Relaxed structures from a DFT study of Cd on Si's site at the Lomer edge dislocation in Si (Fd-3m)

They can include metastable forms and reference structures, such as a clean host or a free molecule. Learned potentials proposed many of the starting structures, and made any amorphous part.

The defect in the dipole's cell (CdSi559), relaxed in r2SCAN:
560
Lattice="19.118 -19.3038 -1.9265 19.1181 19.3038 1.9234 0 0 15.3992" pbc="T T T"
Si 19.178 -17.249 -0.003
Si 21.197 -15.868 -0.004
Si 17.368 -15.845 -0.004
Si 15.868 -11.684 -0.009
Si 19.609 -11.744 -0.005
Si 23.456 -11.74 -0.004
Si 12.153 -11.481 0.04
Si 21.537 -10.354 -0.005
Si 25.441 -10.381 -0.004
Si 10.194 -10.258 0.015
Si 17.764 -10.326 -0.007
Si 14.072 -10.239 0.025
Si 8.272 -6.457 0
Si 12.115 -6.457 0
Si 15.826 -6.298 -0.003
Si 19.528 -6.195 -0.003
Si 23.392 -6.179 -0.003
Si 27.349 -6.053 -0.002
Si 31.276 -6.053 -0.002
Si 10.193 -5.225 0
Si 6.488 -5.009 -0.001
Si 13.899 -5.009 -0.001
Si 17.581 -4.808 -0.003
Si 21.396 -4.811 -0.002
Si 25.287 -4.757 -0.001
Si 33.337 -4.758 0
Si 29.312 -4.593 -0.001
Si 9.002 -1.23 -0.003
Si 11.385 -1.23 -0.003
Si 5.398 -0.755 -0.003
Si 14.988 -0.754 -0.004
Si 1.519 -0.7 -0.006
Si 18.868 -0.7 -0.007
Si 22.741 -0.666 -0.008
Si 35.883 -0.665 -0.01
Si 26.645 -0.603 0.019
Si 31.98 -0.604 0.019
Si 18.836 -18.592 1.923
Si 17.562 -14.486 1.921
Si 21.38 -14.498 1.922
Si 19.516 -13.11 1.922
Si 23.384 -13.141 1.921
Si 15.813 -12.989 1.923
Si 10.194 -8.981 1.935
Si 14.064 -8.967 1.944
Si 17.774 -8.984 1.92
Si 21.542 -8.963 1.921
Si 25.443 -8.947 1.922
Si 29.312 -8.941 1.922
Si 8.258 -7.722 1.931
Si 12.129 -7.722 1.931
Si 15.907 -7.592 1.934
Si 19.622 -7.565 1.921
Si 23.464 -7.581 1.922
Si 27.373 -7.5 1.922
Si 10.193 -3.975 1.921
Si 6.579 -3.704 1.921
Si 13.808 -3.704 1.921
Si 17.398 -3.445 1.917
Si 21.222 -3.435 1.92
Si 25.158 -3.368 1.931
Si 33.467 -3.369 1.931
Si 29.313 -3.139 1.928
Si 8.504 -2.462 1.922
Si 11.883 -2.463 1.922
Si 4.977 -2.086 1.922
Si 15.409 -2.086 1.921
Si 19.211 -2.043 1.919
Si 23.068 -2.022 1.921
Si 35.556 -2.022 1.92
Si 27.056 -1.935 1.941
Si 31.569 -1.936 1.942
Si 7.931 1.899 1.923
Si 12.455 1.899 1.923
Si 3.923 2.024 1.923
Si 16.465 2.024 1.922
Si 20.328 2.055 1.922
Si 24.124 2.094 1.924
Si 34.501 2.095 1.922
Si 27.625 2.464 1.942
Si 31 2.464 1.943
Si 10.193 3.109 1.923
Si 6.032 3.343 1.923
Si 14.354 3.342 1.923
Si 18.309 3.436 1.922
Si 22.139 3.458 1.922
Si 25.716 3.723 1.923
Si 32.908 3.723 1.922
Si 8.253 7.475 1.923
Si 12.135 7.474 1.923
Si 16.05 7.563 1.922
Si 19.897 7.558 1.921
Si 23.638 7.619 1.916
Si 10.194 8.914 1.923
Si 14.065 8.923 1.923
Si 17.968 8.948 1.922
Si 21.742 8.978 1.918
Si 25.433 9.065 1.949
Si 23.679 13.006 1.921
Si 16.114 13.124 1.924
Si 19.977 13.108 1.923
Si 18.11 14.493 1.923
Si 21.924 14.495 1.922
Si 29.313 3.973 2.011
Si 27.353 7.822 1.964
Si 19.185 -17.248 3.848
Si 21.203 -15.866 3.847
Si 17.377 -15.842 3.848
Si 15.884 -11.675 3.849
Si 19.614 -11.743 3.847
Si 23.459 -11.74 3.847
Si 12.126 -11.542 3.85
Si 21.54 -10.353 3.847
Si 25.442 -10.381 3.847
Si 10.194 -10.276 3.85
Si 14.049 -10.276 3.849
Si 17.774 -10.316 3.849
Si 8.269 -6.442 3.849
Si 12.117 -6.442 3.849
Si 15.841 -6.273 3.848
Si 19.529 -6.195 3.846
Si 23.39 -6.183 3.849
Si 27.348 -6.055 3.849
Si 31.277 -6.056 3.849
Si 10.193 -5.214 3.849
Si 6.483 -4.999 3.849
Si 13.904 -5 3.848
Si 17.594 -4.79 3.847
Si 21.397 -4.81 3.846
Si 9.002 -1.232 3.849
Si 11.385 -1.233 3.849
Si 5.403 -0.757 3.849
Si 14.983 -0.756 3.848
Si 1.529 -0.706 3.849
Si 18.859 -0.706 3.848
Si 22.731 -0.671 3.848
Si 35.894 -0.671 3.847
Si 7.539 0.551 3.849
Si 12.847 0.551 3.848
Si 3.592 0.672 3.849
Si 16.794 0.673 3.848
Si 20.67 0.712 3.848
Si 34.086 0.761 3.849
Si 10.194 4.569 3.848
Si 6.16 4.739 3.848
Si 14.227 4.738 3.848
Si 18.126 4.806 3.848
Si 21.944 4.816 3.847
Si 25.62 5.028 3.848
Si 33.004 5.028 3.847
Si 8.227 6.028 3.848
Si 12.16 6.028 3.848
Si 16.121 6.162 3.848
Si 19.99 6.193 3.847
Si 23.693 6.314 3.847
Si 27.393 6.488 3.849
Si 31.231 6.489 3.849
Si 17.964 10.339 3.847
Si 21.732 10.32 3.845
Si 14.063 10.357 3.848
Si 16.043 11.721 3.848
Si 19.883 11.738 3.846
Si 12.133 11.803 3.849
Si 18.283 15.869 3.846
Si 22.106 15.859 3.843
Si 20.294 17.261 3.843
Si 25.283 -4.764 3.852
Si 33.341 -4.765 3.853
Si 29.312 -4.597 3.851
Si 26.666 -0.564 3.853
Si 31.959 -0.563 3.852
Si 24.54 0.76 3.85
Si 28.121 1.226 3.859
Si 30.504 1.225 3.86
Si 29.312 5.247 3.885
Si 25.441 10.336 3.868
Si 23.598 11.712 3.858
Si 18.835 -18.59 5.774
Si 17.563 -14.486 5.774
Si 21.38 -14.497 5.773
Si 19.516 -13.109 5.773
Si 23.384 -13.14 5.773
Si 15.813 -12.989 5.775
Si 10.194 -8.98 5.764
Si 14.064 -8.966 5.753
Si 17.774 -8.982 5.777
Si 21.54 -8.965 5.773
Si 25.442 -8.948 5.773
Si 29.312 -8.943 5.773
Si 8.258 -7.721 5.768
Si 12.129 -7.721 5.767
Si 15.907 -7.59 5.764
Si 19.622 -7.563 5.775
Si 23.46 -7.586 5.773
Si 27.373 -7.503 5.773
Si 10.193 -3.976 5.777
Si 6.58 -3.705 5.776
Si 13.807 -3.705 5.776
Si 17.396 -3.447 5.777
Si 21.218 -3.439 5.773
Si 25.161 -3.36 5.772
Si 33.464 -3.361 5.772
Si 29.313 -3.132 5.772
Si 8.504 -2.463 5.775
Si 11.883 -2.463 5.776
Si 4.979 -2.087 5.776
Si 15.408 -2.086 5.774
Si 19.208 -2.046 5.776
Si 23.062 -2.028 5.772
Si 35.562 -2.027 5.772
Si 27.058 -1.918 5.772
Si 31.567 -1.918 5.772
Si 7.933 1.899 5.774
Si 12.453 1.899 5.774
Si 3.927 2.024 5.774
Si 16.461 2.024 5.773
Si 20.321 2.056 5.773
Si 24.115 2.097 5.773
Si 34.51 2.098 5.771
Si 27.625 2.473 5.772
Si 31 2.473 5.773
Si 10.193 3.109 5.774
Si 6.035 3.343 5.774
Si 14.351 3.342 5.774
Si 18.303 3.437 5.774
Si 22.13 3.461 5.773
Si 25.708 3.723 5.773
Si 32.916 3.724 5.772
Si 29.312 3.991 5.772
Si 8.254 7.474 5.774
Si 12.134 7.474 5.774
Si 16.047 7.563 5.774
Si 19.892 7.56 5.773
Si 23.622 7.628 5.773
Si 27.379 7.761 5.773
Si 10.194 8.913 5.774
Si 14.063 8.923 5.773
Si 17.965 8.949 5.773
Si 21.732 8.988 5.773
Si 25.456 9.027 5.773
Si 23.664 13.031 5.772
Si 16.117 13.12 5.776
Si 19.976 13.108 5.772
Si 18.109 14.494 5.772
Si 21.911 14.513 5.772
Si 19.178 -17.248 7.699
Si 21.196 -15.867 7.699
Si 17.367 -15.844 7.699
Si 15.867 -11.684 7.706
Si 19.608 -11.745 7.7
Si 23.455 -11.741 7.699
Si 12.153 -11.481 7.658
Si 21.536 -10.355 7.699
Si 25.44 -10.382 7.698
Si 10.193 -10.258 7.684
Si 17.764 -10.325 7.703
Si 14.072 -10.238 7.672
Si 8.272 -6.457 7.699
Si 12.115 -6.456 7.698
Si 15.826 -6.297 7.701
Si 19.528 -6.193 7.7
Si 23.389 -6.182 7.695
Si 27.348 -6.055 7.695
Si 31.277 -6.055 7.695
Si 10.193 -5.224 7.699
Si 6.488 -5.008 7.7
Si 13.899 -5.008 7.699
Si 17.581 -4.806 7.7
Si 21.396 -4.809 7.699
Si 25.283 -4.764 7.692
Si 33.342 -4.764 7.692
Si 29.312 -4.597 7.693
Si 9.002 -1.231 7.7
Si 11.385 -1.232 7.701
Si 5.402 -0.756 7.701
Si 14.984 -0.755 7.7
Si 1.528 -0.703 7.701
Si 18.86 -0.703 7.7
Si 22.731 -0.671 7.697
Si 35.894 -0.67 7.696
Si 26.666 -0.563 7.692
Si 31.959 -0.563 7.691
Si 7.539 0.552 7.7
Si 12.847 0.552 7.7
Si 3.592 0.673 7.7
Si 16.795 0.673 7.699
Si 20.671 0.713 7.698
Si 24.54 0.76 7.695
Si 34.085 0.761 7.694
Si 28.121 1.226 7.685
Si 30.503 1.225 7.686
Si 10.193 4.569 7.699
Si 6.16 4.739 7.699
Si 14.227 4.738 7.699
Si 18.126 4.806 7.699
Si 21.944 4.816 7.7
Si 25.62 5.028 7.697
Si 33.004 5.028 7.697
Si 29.312 5.246 7.658
Si 8.227 6.028 7.699
Si 12.16 6.028 7.699
Si 16.121 6.162 7.699
Si 19.99 6.194 7.699
Si 23.692 6.314 7.699
Si 27.394 6.488 7.697
Si 31.231 6.488 7.697
Si 17.966 10.337 7.7
Si 21.732 10.322 7.701
Si 25.44 10.338 7.677
Si 14.064 10.355 7.699
Si 16.046 11.717 7.699
Si 19.882 11.74 7.7
Si 23.598 11.714 7.688
Si 12.133 11.801 7.699
Si 18.288 15.865 7.698
Si 22.109 15.857 7.702
Si 20.298 17.258 7.7
Si 29.312 3.972 9.533
Si 18.821 -18.593 9.623
Si 17.533 -14.486 9.625
Si 21.364 -14.498 9.625
Si 19.497 -13.113 9.626
Si 23.374 -13.142 9.624
Si 15.771 -13.007 9.634
Si 10.194 -8.996 9.621
Si 14.046 -8.996 9.625
Si 17.771 -8.983 9.624
Si 21.54 -8.962 9.623
Si 25.442 -8.946 9.622
Si 29.312 -8.94 9.622
Si 8.262 -7.732 9.623
Si 12.125 -7.732 9.623
Si 15.89 -7.611 9.626
Si 19.619 -7.565 9.623
Si 23.462 -7.581 9.622
Si 27.373 -7.5 9.621
Si 10.193 -3.98 9.625
Si 6.58 -3.708 9.625
Si 13.807 -3.708 9.625
Si 17.396 -3.449 9.624
Si 21.222 -3.435 9.625
Si 25.158 -3.368 9.613
Si 33.467 -3.369 9.613
Si 29.313 -3.139 9.616
Si 8.504 -2.465 9.624
Si 11.882 -2.466 9.625
Si 4.979 -2.089 9.626
Si 15.408 -2.088 9.624
Si 19.208 -2.046 9.625
Si 23.067 -2.022 9.624
Si 35.556 -2.022 9.623
Si 27.055 -1.935 9.603
Si 31.569 -1.935 9.603
Si 7.931 1.9 9.625
Si 12.455 1.9 9.625
Si 3.922 2.025 9.625
Si 16.465 2.025 9.625
Si 20.328 2.056 9.624
Si 24.124 2.094 9.622
Si 34.501 2.095 9.621
Si 27.625 2.464 9.602
Si 31 2.464 9.603
Si 10.193 3.109 9.625
Si 6.032 3.343 9.624
Si 14.355 3.342 9.625
Si 18.309 3.437 9.625
Si 22.139 3.459 9.625
Si 25.716 3.722 9.623
Si 32.908 3.723 9.622
Si 8.252 7.474 9.624
Si 12.135 7.474 9.625
Si 16.05 7.562 9.625
Si 19.898 7.558 9.626
Si 23.638 7.62 9.63
Si 27.353 7.822 9.581
Si 10.194 8.913 9.625
Si 14.065 8.922 9.625
Si 17.969 8.947 9.626
Si 21.742 8.979 9.627
Si 25.433 9.065 9.596
Si 23.679 13.007 9.625
Si 16.118 13.121 9.621
Si 19.977 13.11 9.625
Si 18.11 14.495 9.625
Si 21.924 14.497 9.626
Si 29.311 5.378 11.281
Si 19.093 -17.238 11.547
Si 21.148 -15.867 11.547
Si 17.253 -15.835 11.547
Si 15.867 -11.681 11.548
Si 19.606 -11.743 11.547
Si 23.454 -11.739 11.547
Si 12.106 -11.559 11.549
Si 21.535 -10.353 11.547
Si 25.44 -10.38 11.547
Si 10.194 -10.274 11.549
Si 14.029 -10.288 11.548
Si 17.762 -10.322 11.548
Si 8.272 -6.459 11.549
Si 12.115 -6.459 11.549
Si 15.827 -6.296 11.548
Si 19.527 -6.195 11.547
Si 23.392 -6.178 11.546
Si 27.348 -6.052 11.546
Si 31.276 -6.053 11.546
Si 10.193 -5.226 11.549
Si 6.489 -5.01 11.549
Si 13.898 -5.01 11.549
Si 17.582 -4.807 11.548
Si 21.395 -4.811 11.547
Si 25.287 -4.757 11.544
Si 33.337 -4.758 11.545
Si 29.312 -4.593 11.545
Si 9.002 -1.232 11.549
Si 11.385 -1.233 11.55
Si 14.988 -0.755 11.549
Si 26.645 -0.604 11.526
Si 31.981 -0.604 11.525
Si 7.536 0.55 11.549
Si 12.85 0.55 11.549
Si 3.585 0.671 11.549
Si 16.802 0.672 11.548
Si 20.685 0.71 11.547
Si 24.563 0.755 11.544
Si 34.063 0.756 11.543
Si 28.138 1.138 11.459
Si 30.487 1.138 11.46
Si 10.193 4.57 11.549
Si 6.154 4.739 11.549
Si 14.233 4.739 11.55
Si 8.224 6.028 11.55
Si 12.163 6.028 11.55
Si 27.389 6.552 11.486
Si 31.234 6.552 11.486
Si 17.966 10.34 11.549
Si 21.735 10.321 11.549
Si 25.459 10.307 11.549
Si 14.064 10.358 11.549
Si 16.044 11.722 11.548
Si 19.885 11.739 11.549
Si 12.133 11.804 11.548
Si 22.109 15.854 11.55
Si 20.297 17.258 11.55
Si 5.398 -0.756 11.551
Si 1.52 -0.702 11.553
Si 18.867 -0.702 11.551
Si 22.741 -0.666 11.554
Si 35.883 -0.665 11.553
Si 18.142 4.806 11.551
Si 21.973 4.817 11.551
Si 25.684 5.02 11.553
Si 32.94 5.02 11.552
Si 16.13 6.161 11.55
Si 20.009 6.19 11.551
Si 23.734 6.297 11.558
Si 23.616 11.693 11.55
Si 18.284 15.869 11.551
Si 18.819 -18.592 13.472
Si 17.534 -14.487 13.47
Si 21.364 -14.499 13.47
Si 19.498 -13.113 13.469
Si 23.375 -13.142 13.47
Si 15.772 -13.008 13.462
Si 10.194 -8.996 13.477
Si 14.047 -8.996 13.472
Si 17.771 -8.983 13.472
Si 21.541 -8.962 13.471
Si 25.443 -8.945 13.471
Si 29.312 -8.94 13.471
Si 8.262 -7.732 13.475
Si 12.125 -7.732 13.474
Si 15.89 -7.611 13.47
Si 19.62 -7.564 13.472
Si 23.463 -7.58 13.471
Si 27.373 -7.499 13.471
Si 10.193 -3.981 13.474
Si 6.581 -3.709 13.474
Si 13.806 -3.709 13.473
Si 17.395 -3.451 13.472
Si 21.22 -3.44 13.472
Si 25.164 -3.362 13.472
Si 33.461 -3.363 13.472
Si 29.313 -3.134 13.472
Si 8.505 -2.466 13.473
Si 11.882 -2.467 13.474
Si 4.979 -2.091 13.474
Si 15.408 -2.09 13.472
Si 19.208 -2.05 13.472
Si 23.065 -2.029 13.472
Si 35.559 -2.029 13.471
Si 27.061 -1.921 13.472
Si 31.564 -1.921 13.472
Si 7.921 1.901 13.473
Si 12.465 1.901 13.473
Si 3.889 2.029 13.473
Si 16.499 2.028 13.472
Si 20.413 2.065 13.472
Si 24.316 2.125 13.472
Si 34.308 2.126 13.471
Si 27.937 2.296 13.471
Si 30.689 2.296 13.473
Si 10.193 3.111 13.473
Si 6.015 3.343 13.473
Si 14.372 3.343 13.473
Si 18.358 3.436 13.473
Si 22.254 3.467 13.473
Si 26.019 3.719 13.472
Si 32.606 3.72 13.472
Cd 29.314 4.431 13.471
Si 8.252 7.476 13.473
Si 12.135 7.475 13.473
Si 16.051 7.564 13.473
Si 19.9 7.56 13.473
Si 23.639 7.622 13.473
Si 27.4 7.744 13.473
Si 10.194 8.915 13.473
Si 14.065 8.923 13.473
Si 17.97 8.949 13.473
Si 21.744 8.982 13.473
Si 25.477 9.015 13.473
Si 23.678 13.008 13.472
Si 16.114 13.125 13.473
Si 19.977 13.108 13.473
Si 18.11 14.493 13.473
Si 21.923 14.496 13.473
Si 7.535 0.552 15.397
Si 12.851 0.552 15.397
Si 3.584 0.673 15.398
Si 16.802 0.673 15.397
Si 20.686 0.712 15.397
Si 24.563 0.755 15.401
Si 34.062 0.756 15.4
Si 10.194 4.57 15.398
Si 6.154 4.739 15.397
Si 14.233 4.738 15.397
Si 18.142 4.805 15.395
Si 21.973 4.815 15.395
Si 25.684 5.02 15.391
Si 32.94 5.02 15.391
Si 8.224 6.028 15.397
Si 12.163 6.028 15.397
Si 16.13 6.16 15.396
Si 20.009 6.19 15.395
Si 23.734 6.296 15.386
Si 17.965 10.34 15.398
Si 21.734 10.321 15.396
Si 25.459 10.307 15.396
Si 14.063 10.358 15.398
Si 16.043 11.722 15.398
Si 19.885 11.739 15.397
Si 23.615 11.693 15.394
Si 12.133 11.805 15.398
Si 18.286 15.864 15.398
Si 22.11 15.852 15.397
Si 20.297 17.254 15.397
Si 28.138 1.138 15.484
Si 30.487 1.138 15.486
Si 27.39 6.551 15.459
Si 31.235 6.552 15.459
Si 29.312 5.378 15.661
